Calculated properties

crystal, space group, system, method, remark, result
TaNb2C3, Immm, -, DFT (r2SCAN), -, density of states within about 0.2 eV of the Fermi level 0.314 states/eV per atom
chalcopyrite CuInS2, I-42d, "(110) surface, 7.9 Å film", DFT (PBE), -, surface energy 0.40 J/m²
Co₃Ge₂, "P6̄m2, No. 187", "(112̄0) surface plane, 7.9 Å slab", DFT (PBE), -, work function 4.80 eV
Heusler AlMn₂V, -, "(110) surface plane, 8.1 Å slab", SevenNet-l3i5 (machine-learned potential), -, surface energy 2.08 J/m²
L10 AgAu, -, -, DFT (PBE), -, volume 17.8 Å³ per atom
IrRu, "C2/m, No. 12", "(100) surface plane, 17.5 Å slab", DFT (r2SCAN), -, density of states within about 0.2 eV of the Fermi level 1.007 states/eV per atom
WSTe, "R3m, No. 160", "two-dimensional (2D) nanosheet, 2 layers thick", DFT (r2SCAN), doubtful, electron affinity 5.82 eV
ScInN2, R-3m, "(11-20) surface, 6.5 Å film", DFT (PBEsol), -, surface energy 2.10 J/m²
PrSbTe, "P4/nmm, No. 129", -, WC, -, magnetic moment 0.63 μB per atom
Ta2NbN3, P-62c, "(10-10) surface, 13.6 Å film", DFT (LDA), -, work function 4.55 eV
MoWSe₃Te, "C2/m, No. 12", -, rev-vdW-DF2, -, volume 21.8 Å³ per atom
Hf₂CSi, "Pmn2₁, No. 31", "(100) surface plane, 9.6 Å slab", RPBE, -, work function 3.92 eV
Zr₂HfSiO₈, "I4̄, No. 82", "neutral oxygen vacancy defect (4-fold site), supercell of 24 atoms", DFT (PBE), -, computed widest gap near the Fermi level 2.120 eV; computed gap between filled and empty levels 2.120 eV
Cd₆S₅Te, "P1, No. 1", -, DFT (PBEsol), -, electron effective mass 0.09 electron masses
rock-salt SnP, Fm-3m, -, PBE+D3(BJ), -, Poisson's ratio (Hill average) 0.265; longitudinal speed of sound in a polycrystal 4.896 km/s; transverse speed of sound in a polycrystal 2.771 km/s; elastic Debye temperature 330.3 K
ordered IrAl₀.₅Ga₀.₅, "P4/mmm, No. 123", -, DFT (PBE), doubtful: it includes the strain energy of another functional's geometry, energy of mixing from IrGa and IrAl in the Pm-3m structure 12.16 meV/atom